## Si-N hydrolysis step in acidic wet etching of SiCN (modeled by the Si(OH)3-N(CH3)2 cluster) with aqueous H3O⁺, 1 M etchant, 3 more waters treated explicitly, associative channel
PBE0-D3(BJ)/SMD//B3LYP-D4 results
remark: this method missed its lab check; the change with temperature is unreliable; ωB97M-V's Si-N barriers are far below those from measured etch rates
log10 of the reaction rate per bond in 1/s from the Eyring equation at 80 °C with 1 M etchant: 8.1
log10 of the reaction rate per bond in 1/s from the Eyring equation at 160 °C with 1 M etchant: 9.1

## hydrogenated amorphous silicon carbide (SiC:H) with 42% H (modelled as Si40C44H60), reaction Si-H + H2 → Si-H + H2 of one molecule with one Si-H bond, at one 1.5 Å bond picked as typical, with the attacked Si bonded to 1 H and 3 C, and the leaving H to 1 Si
rev-vdW-DF2 on r²SCAN+rVV10 geometries results
remark: barely checked against measurements; the glass is a bond-switching model; other bonds change too; probably about 0.2 eV too low, to judge by coupled cluster on molecules
transition-state energy relative to the gas-phase molecule and pristine glass: 2.57 eV
barrier height from the molecule's lowest-energy configuration adjacent to the bond: 2.06 eV

## bare Si(100), with buckled dimers (p(2×2)), one impact of a neutral 12 eV H atom, incident along the normal, aimed at a point 0.1 Å from the middle of the widest gap between the top atoms, on a line that passes 2.00 Å from Si 1.4 Å below the top and 0.10 Å from Si 2.7 Å below the top, slab at 0 K, depths below the host's highest atom, negative above it
r²SCAN molecular dynamics results
remark: one trajectory, not a mean
nearest-neighbor distance of the projectile at t = 7.9 fs: 1.33 angstrom
nearest-neighbor distance of the projectile at t = 9.2 fs: 1.93 angstrom
nearest-neighbor distance of the projectile at t = 12 fs: 2.42 angstrom
nearest-neighbor distance of the projectile at t = 13.4 fs: 2.41 angstrom
nearest-neighbor distance of the projectile at t = 14.8 fs: 2.54 angstrom
nearest-neighbor distance of the projectile at t = 17.7 fs: 3.15 angstrom

## bare (100) face of MgO, O atom (bonded to H and C, and to Mg of the surface) of intact adsorbed HCOOH, surface concentration Γ = 0.71 nm⁻²
PBEsol ΔSCF on r²SCAN+rVV10 geometries results
remark: at best metastable, as a reacted form is lower
O 1s XPS binding energy referred to the vacuum level of the surface before adsorption and calibrated to a single measured peak: 537.23 eV
O 1s chemical shift referenced to the substrate's own O 1s line: 3.19 eV

## tetragonal SnO2 (P42/mnm) doped with 8.6×10²⁰ cm⁻³ F (1.56% of the O sites), periodically repeated neutral dopants, lattice constants fixed at the undoped r2SCAN values, no SOC
DFT-r2SCAN results
remark: not checked against measurements
Fermi level position with respect to the conduction band edge (EF − Ec): 1.105 eV

## an O vacancy with added F near the interface of amorphous HfO2 on amorphous In2O3, 0.6 Å into the amorphous In2O3 from interface 1
HISS results
remark: one site in one model; a lower structure may be missing; not checked against measurements
Eb(F) at EF = EV of a-In2O3 (vs. free F atom, Eb > 0 means bound): 2.21 eV
energy gain on capture of a free F atom (positive if bound), Fermi level at the centre of the a-In2O3 gap: 3.69 eV

## α-AlF3(11-20), reaction Al* + 3 F* + 3 SiCl4(g) → Al vacancy + AlCl3(g) + 3 SiFCl3(g) at a top Al atom (originally bonded to 5 F), 1.39 nm² cell
rev-vdW-DF2//r²SCAN+rVV10 results
remark: r2SCAN+rVV10 missed its lab check on which materials etch
energy change of the overall reaction per etched atom: 2.80 eV

## amorphous Ga2O3, Ga atom (bonded to 5 O at 1.87 to 2.11 Å), defect-free quenched configuration #1
r²SCAN with semicore states results
remark: such values missed their lab check; a learned potential made the glass
C_Q(⁷¹Ga): -16.7 MHz

## aqueous Si–O cleavage reaction between NH2OH (reacting at its O site) and Si(OSiH3)F2-OSiH3 (a molecular model of SiO2), 1 M etchant, 3 more waters treated explicitly, associative channel
PBE0-D3(BJ)/SMD//B3LYP-D4 results
remark: this method missed its lab check
complexation free energy at 25 °C (reactant complex minus separated reactants): 29.0 kJ mol⁻¹
free energy of the Si–O bond-forming transition state TS1 relative to the isolated reactants at 25 °C: 40.8 kJ mol⁻¹
G_rel of the 1st intermediate (adduct, T = 25 °C, referenced to separated reactants): 4.5 kJ mol⁻¹
relative free energy of TS2 at 25 °C (Si-O bond formation, separated reactants taken as zero): 32.3 kJ mol⁻¹
relative free energy at 25 °C of the adduct formed as the second intermediate, with the sum of the isolated reactants set to zero: 27.6 kJ mol⁻¹
free energy of the third transition state (3 hydrogen transfers) relative to the isolated reactants at 25 °C: 51.8 kJ mol⁻¹

## 6-atom Co cluster on α-cristobalite SiO2(101) with 4.9 F per 100 Å², putative global minimum, unreacted with the surface
DFT-PBEsol results
remark: the same calculation in r2SCAN+rVV10 missed its lab check; rests on an intact structure that is metastable against reacting with the surface; a cluster changed between flat and heaped in this method
energy required to detach a single atom from the cluster onto the bare surface as an isolated adatom: 4.75 eV
energy cost of dividing into two surface-bound clusters with 4 and 2 atoms: 4.87 eV
energy cost of dividing into two surface-bound clusters with 3 and 3 atoms: 5.22 eV

## homogeneous gas-phase silylation step SiH2I2 + SiH4 → SiH3SiH2I + HI
ωB97M-V//ωB97X-D3(BJ) results
remark: not checked against measurements
ΔrH(298 K): 75.9 kJ mol⁻¹
Gibbs free energy of reaction at 100 °C and 1 bar: 69.9 kJ mol⁻¹
Gibbs free energy of reaction at 200 °C and 1 bar: 68.2 kJ mol⁻¹
Gibbs free energy of reaction at 300 °C and 1 bar: 66.2 kJ mol⁻¹
Gibbs free energy of reaction at 400 °C and 1 bar: 64.1 kJ mol⁻¹

## the reaction RuOF4* + Si(CH3)3* → RuOF3* + SiF(CH3)3* on Ru(0001)
RPBE//rev-vdW-DF2 results
remark: this method puts whole depositions too far uphill
reaction energy for separately adsorbed reactants and products: -1.50 eV